compound  space group  case  method  remark  result
TiBaO3(001) surface  P4mm  tetragonal perovskite structure, 16.5 Å slab, relaxed in the 1×1 cell, cut between atomic planes 1.97 Å apart, with O outermost on one side and Ba on the other, on the side cut with O outermost, for the O atom 2.01 Å below the outermost atom  r2SCAN meta-GGA  in r2SCAN the structure is unstable, or nearly so, even before it's strained; may depend on the slab's thickness  outward displacement from the ideal bulk position -0.11 Å; in-plane displacement from the bulk position 0.03 Å; Bader charge -1.27 e; shortest oxygen-titanium distance 1.847 Å
otherwise H-covered 3C-SiC(001)-2×1  -  reaction PH2* → PH* + H* (decomposition of an adsorbed fragment; the group's H moves to a surface Si atom that is bonded to its site) at the two atoms of one dimer (Si-PH2 and bare Si), 1.52 nm² cell  r2SCAN+rVV10  this method missed its lab check on barriers; the reference surface relaxed to a lower form  forward activation energy 1.06 eV; energy barrier of the reverse step 1.36 eV
ordered Mg0.5Zn0.5O  Pmc21  point defect Ir_Mg, an ordered alloy  r2SCAN with HSE06 band edges  a further charge may be stable  highest thermodynamically stable charge state 3 e; lowest stable net charge -1 e
gaseous SrS  -  name: strontium monosulfide  binary-encounter-Bethe (BEB) theory on G0W0 levels//ωB97X-D3(BJ)  not checked against measurements  total electron impact ionisation cross-section at 8 eV 3.15 Å²; total electron impact ionisation cross-section at 10 eV 6.38 Å²; total electron impact ionisation cross-section at 12 eV 8.83 Å²; total electron impact ionisation cross-section at 15 eV 11.4 Å²; total electron impact ionisation cross-section at 20 eV 13.9 Å²; total electron impact ionisation cross-section at 30 eV 15.7 Å²
SiHCl3* scission to SiHCl2* + Cl* over Ni-terminated δ-phase Ni2Si (100) (lattice axes b < a < c) carrying 2.9 preadsorbed PF3 per nm²  -  1.05 nm² cell  r2SCAN+rVV10//rev-vdW-DF2  the same calculation in rev-vdW-DF2 missed its lab check on clean surfaces' barriers; the layer rearranges into a higher form than its reference, and a lower one may exist; an adsorbed state may be short-lived; it may split as it lands  barrier height from the adsorbed reactant to the transition state 0.59 eV
TiSi  Pnma  I interstitial migration, at rest I takes a site of Si and pushes that atom out, in the fastest direction, along [100], under 1 bar of I2, as if the solution stayed dilute and no compound formed  r2SCAN + harmonic transition-state theory  not checked against measurements; the lowest interstitial has a host atom off its site, which may take a high barrier to reach; in the undisturbed crystal it would dissolve less, bind to vacancies much more strongly and perhaps move faster; the small cell strains the interstitial, raising its energy; the small cell strains the saddle, raising its energy; one saddle of the network is mostly a move of host atoms, with an assumed prefactor  log10 permeability in atoms/(m·s) at 100 °C -123.0; log10 permeability in atoms/(m·s) at 400 °C -60.4; log10 permeability in atoms/(m·s) at 800 °C -31.4
MoO2Cl2 adsorbed on As-S dimer-terminated GaAs(100)-(2×2)  -  coverage 0.78 per nm², intact  r2SCAN+rVV10  -  shortest interfacial Mo-As bond, adsorbate Mo to substrate As 2.67 Å; maximum adsorption-induced Mo–Cl bond length change 0.201 Å; maximum adsorption-induced Mo–O bond length change 0.012 Å
rutile TiO2  -  point defect Rh_Ti, charge +2, spin 3/2, about C2 symmetry, nucleus: O with 1 Rh at 1.95 Å and 2 Ti at 1.96 to 1.99 Å, 1.95 Å from the atom with the most spin, mean of 2 alike  HSE06 hybrid DFT  the ground state is unsure  isotropic part of the ¹⁷O hyperfine tensor -2.25 MHz; anisotropic ¹⁷O hyperfine coupling constant b (A∥ = a + 2b) 3.67 MHz; ¹⁷O NQCC -4.46 MHz; η_Q 0.63; Voronoi spin population of the atom 0.104 electrons; spin-up minus spin-down s occupation in the atom's PAW sphere 0.001 electrons
bare (100)-oriented copper surface  -  ordered monolayer of the alcohol C8H18O (R-OH → RO* + ½ H2, R = octyl), 4.51 molecules per nm², 2 per cell  BEEF-vdW on rev-vdW-DF2 geometries  this kind of calculation missed its lab check; such changes were mostly too negative  coating-induced work function change -1.37 eV
amorphous InGaZnO4 cooled from the melt at 3 K/ps  -  O atom (neighbours Zn at 2.00 Å (which has 5 O), Zn at 2.02 Å (5 O), Zn at 2.05 Å (4 O), In at 2.18 Å (5 O)), defect-free, quenched sample 5, 1 eV broadening, energy scale calibrated to ZnO's measured peak  r2SCAN with half a core hole  not checked against measurements; a learned potential made the glass  oxygen K-edge photoabsorption cross section at peak 1 of 3 0.96 Mb; oxygen K-edge photoabsorption cross section at peak 2 of 3 1.14 Mb; O K-edge XAS peak height (absolute cross section, 3rd of 3 peaks) 0.48 Mb
pristine CoO(100) surface  -  reaction Co* + 2 HCl(g) + PMe3(g) → Co vacancy holding 2 H + CoCl2(PMe3)(g) at a top Co atom (originally bonded to 5 O), 1.42 nm² cell  RPBE//r2SCAN+rVV10  not checked against measurements; a structure isn't fully relaxed; another spin state is close in energy  net reaction energy per atom removed -1.82 eV
a-SiO2/a-InGaZnO4 stack (model 2)  -  O vacancy (charge +2; 5.7 Å into the amorphous SiO2 from the interface; nearest its centre are Si at 1.9 Å, O at 1.9 Å and O at 2.0 Å) in a stack  PBEsol on HSE06 geometries  atoms' shifts narrowly missed their lab check; one small model of the interface; atoms move off their sites  initial-state O 1s BE shift due to the defect for the atom with the higher of 2 distinct values 3.3 Å from its center 1.73 eV; change in O 1s binding energy on introducing the defect (initial-state model, single atom, lower in value of 2 kinds of site 3.4 Å from the defect centre) 1.14 eV; initial-state O 1s BE shift due to the defect for the atom with the higher of 2 distinct values 3.4 Å from its center 1.66 eV; defect-induced Si 2p core-level binding-energy shift without final-state effects, for an individual atom 3.5 Å from the defect centre 2.13 eV; defect-induced Si 2p core-level binding-energy shift without final-state effects, for an individual atom 4.0 Å from the defect centre 0.86 eV
MgZn3Se4  P-43m  Sb on Zn's site, an ordered alloy  HSE06 hybrid DFT  a charge may not be stable; the host's gap may be too narrow  ε(3+/2+) − E_v 0.02 eV; E_c − ε(3+/2+) 2.62 eV
unsaturated bond on a Si atom bonded to three C atoms, close to the interface of SiO2 on the polar faces of 4H-SiC, model 3  -  0.6 Å into the 4H-SiC from interface 1, the Si face, (0001), of 4H-SiC against SiO2, total charge 0, reaction: Si-H → bare Si + H on a nearby anion  r2SCAN meta-GGA  one path at one site in one model; only H's modes are counted, with one too many at the saddle; the same calculation in HSE06 missed its lab check  zero-point energy of the transition state minus that of the reactant state, with hydrogen -0.080 eV; change in forward barrier height due to zero-point energy, deuterated -0.057 eV; zero-point energy correction to the reverse barrier for hydrogen -0.125 eV; ΔZPE‡_rev (D) -0.089 eV; zero-point energy of the products minus that of the reactants, with hydrogen 0.045 eV; reaction-energy shift from zero-point motion for ²H 0.032 eV
intermediate in the aqueous cleavage of the Ge-Ge bond of GeH2(OH)-GeH3 (a cluster model of germanium) by HF2⁻ with NH4⁺  -  3 further explicit waters, etchant at 1 mol/L, its parts already together, direct path with no adduct; at this point: with the bond broken and a new group on the center  ωB97M-V/SMD//B3LYP-D4  -  intrinsic atomic orbital partial charge on the central germanium atom 1.24 e; IAO partial charge of the leaving germanium atom -0.36 e; Ge-F Wiberg bond order (new bond) 0.56
shorted metal/ferroelectric/metal capacitor with a tetragonal PbTiO3 (001) film (space group P4mm) between a SrO-ended SrRuO3(001) bottom contact and an Au(001) top contact  -  17 cation planes thick, ending in TiO2, cubic perovskite SrRuO3 and fcc Au strained to fit the film, abrupt single-domain model, polarized away from the top interface  TASK on r2SCAN+rVV10 geometries  not checked against measurements; the top electrode is strained by up to 5.7%; sensitive to the k-mesh; carriers spilled into the film in r2SCAN+rVV10, so barriers and fields reflect a pinned band edge, not the interface  out-of-plane electric field in the film (negative when opposite to the polarization) -4.6 MV/cm
gaseous PMe2(NiPr2)  -  name: (diisopropylamino)dimethylphosphine  G0W0@ωB97X-D3(BJ)//ωB97X-D3(BJ)  -  IE of occupied level 1, numbered from the top with degenerate levels merged 8.1 eV; IE of occupied level 2, numbered from the top with degenerate levels merged 8.4 eV; IE of occupied level 3, numbered from the top with degenerate levels merged 11.4 eV; IE of occupied level 4, numbered from the top with degenerate levels merged 11.6 eV; IE of occupied level 5, numbered from the top with degenerate levels merged 12.0 eV; IE of occupied level 6, numbered from the top with degenerate levels merged 12.8 eV
oxo-transfer reaction CoCl2 + N2O → CoOCl2 + N2 in the gas phase  -  -  PW6B95-D3(BJ)//ωB97X-D3(BJ)  the same calculation in ωB97M-V missed its lab check on activation energies; a far lower saddle may exist  Δ‡H at 298 K (quartet path, vs. separated reactants) 148.3 kJ/mol
HfC  Fm-3m  in tension along [100], other stresses relaxed  r2SCAN meta-GGA  past the first instability in r2SCAN  smallest hafnium–carbon separation at maximum stress between atoms that were neighbours at zero strain 2.27 Å; max. Hf-C interatomic distance at max. stress (zero-strain neighbor list) 2.78 Å
Ru(0001) with no preadsorbed species  -  band of the symmetric N-C stretch of CH3 bonded to N (one mode per cell) at the reacting site before the step NMe2* + H* → HNMe2 (earlier: HNMe2 dissociates at a bond to H), 1.0 nm² cell  rev-vdW-DF2  such values missed their lab check in r2SCAN+rVV10  harmonic vibrational wavenumber ν̃ 902 1/cm
ZnO in the flat-layer P6_3/mmc-type hexagonal structure (planarity imposed), with Li on 16.7% and Ga on 16.7% of cation sites  -  stress-free, one quasi-random Zn32Li8Ga8O48 cell  r2SCAN meta-GGA  the same calculation in HSE06 missed its lab check  theoretical E_g (counting any defect levels) 1.06 eV
a-InGaZnO (In:Ga:Zn = 1:1:2)  -  O atom (bonded to 2 In and 2 Zn; 3.07 Å from the defect) at interstitial H (charge -1; as H on metal; nearest metals Zn at 1.7 Å, Zn at 1.8 Å, Zn at 2.8 Å, Zn at 3.0 Å and In at 3.0 Å)  r2SCAN meta-GGA  not checked against measurements; a learned potential made the glass; usually not the lowest form at this charge; without the cell's charged background, about 0.2 eV higher per unit of positive charge; with the core hole its sign may differ  O 1s binding energy shift in the initial-state approximation, relative to the O mean in the pristine film -0.12 eV; O 1s binding energy shift in the initial-state approximation, relative to the same atom without the defect -0.16 eV
amorphous In-Zn-O with In:Zn = 1:3  -  In atom (bonded to 5 O; 3.21 Å from the defect) at an O vacancy with one H 2.4 Å away (charge -1; as H on metal; the missing O was bonded to 1 In and 3 Zn; the metals nearest to the vacant site are In at 1.7 Å, Zn at 1.8 Å, Zn at 2.0 Å, Zn at 2.3 Å and In at 3.3 Å)  r2SCAN meta-GGA  not checked against measurements; a learned potential made the glass; it may ionize in a larger cell; metals trap two of the electrons, and in HSE06 such forms are almost never as stable as charge +1; without the cell's charged background, about 0.2 eV higher per unit of positive charge; with the core hole its sign may differ  In 1s binding energy shift in the initial-state approximation, relative to the In mean in the pristine film 0.43 eV; In 1s binding energy shift in the initial-state approximation, relative to the same atom without the defect 0.02 eV
amorphous Ga-Zn-O with Ga:Zn = 1:1  -  O atom (bonded to 2 Ga and 1 Zn; 2.78 Å from the defect) at an O vacancy holding one H (charge -1; as H on metal; the missing O was bonded to 2 Ga and 1 Zn; nearest metals Ga at 1.4 Å, Ga at 2.0 Å, Zn at 2.0 Å, Ga at 3.3 Å and Ga at 3.5 Å)  LAK on r2SCAN geometries  such values missed their lab check; a learned potential made the glass; metals trap two of the electrons; includes a lasting rearrangement of the glass  ¹⁷O quadrupole coupling constant (C_Q) 5.32 MHz
amorphous In-Ga-Zn oxide (In:Ga:Zn = 1:3:2)  -  O atom (neighbours Ga at 1.86 Å (which has 4 O), Ga at 1.92 Å (4 O), Ga at 1.95 Å (3 O); 2.98 Å from the defect) at an O vacancy (charge 0; the missing O was bonded to 2 Ga and 1 Zn; nearest metals Ga at 1.6 Å, Ga at 1.7 Å, Zn at 1.8 Å, Ga at 3.7 Å and Zn at 3.9 Å)  LAK with a full core hole on r2SCAN geometries  such values missed their lab check; a learned potential made the glass  defect-induced shift of the same atom's O K-edge onset -0.59 eV; defect-induced shift of the same atom's O K-edge absorption centroid 0.04 eV
Si-substituted GaAlAs2 (P-4m2, 12.5% of the Ga sublattice, dopant concentration 1.4×10²¹ cm⁻³)  -  ordered alloy, periodic array of neutral dopants, at the undoped r2SCAN lattice  r2SCAN meta-GGA  not checked against measurements  SOC-induced change in E_F − E_CBM (undoped host, rigid-band approximation, same electron concentration) -0.001 eV
hydroxylated m-HfO2(-111) slab with 2.3 singly coordinated and 2.3 bridge-bonded OH groups per nm² of surface  -  surface O atom (bonded to 3 Hf, and to Zr of the adsorbate; 1.5 Å below the adsorbate-free surface's top heavy atom) beside the adsorbed product of the step O-H* + O-Zr(NMe2)3* → (O)2Zr(NMe2)2* + HNMe2 (earlier: Zr(NMe2)4 binds at O-H and loses NMe2 as HNMe2), coverage 0.76 per nm²  r2SCAN+rVV10  the product may have lower forms  minimum bond distance r_min(O–Hf) 2.14 Å; longest O-Hf bond distance 2.23 Å; length of the O-Zr bond to the adsorbed species 2.38 Å
the reaction Ir(CH2CHCH2)(CO)3* → Ir(CH2CHCH2)(CO)2* + CO* on Ir(111) precovered with 7.4 O per nm²  -  1.61 nm² cell  rev-vdW-DF2  this method missed its lab check on clean surfaces' barriers  transition-state energy relative to the gas-phase reactant -2.51 eV
cubic In2O3  -  N_O-Zn_In, charge +2, spin 1, on the In site with 6 O at a mean 2.19 Å, about C1 symmetry, nucleus: In with 5 O at 2.09 to 2.19 Å, 3.4 Å from the atom with the most spin  DD-PBE0 on HSE06 geometries  -  e²Qq/h of ¹¹⁵In 304 MHz; Voronoi spin population of the atom 0.007 electrons
amorphous Ga-Zn-O with Ga:Zn = 5:1  -  O atom (bonded to 2 Ga and 1 Zn; 2.86 Å from the defect) at an O vacancy with one H 2.1 Å away (charge -1; as H on metal; the missing O was bonded to 3 Ga; the metals nearest to the vacant site are Ga at 1.5 Å, Ga at 1.6 Å, Ga at 2.1 Å, Ga at 3.2 Å and Zn at 3.3 Å)  HSE06 on r2SCAN geometries  such values missed their lab check; a learned potential made the glass; metals trap two of the electrons  ¹⁷O quadrupole coupling constant (C_Q) 6.22 MHz
AlNi  Pm-3m  Mn_Al–C_Ni pair with C off-center, CsCl type structure, 108-site supercell  r2SCAN meta-GGA  -  d(Mn–C) in the lowest-energy structure found 1.90 Å
Na_i near the SiO2/Si3N4 interface  -  4.4 Å into the amorphous Si3N4 from interface 2, bonded to 4 N at charge +1, bonded to 4 N at charge -1  HSE06 hybrid DFT  one site in one model; shallow levels aren't counted  equilibrium trap charge state with E_F at E_v of a-Si3N4 1 e; q(E_F = E_CBM), a-Si3N4 -1 e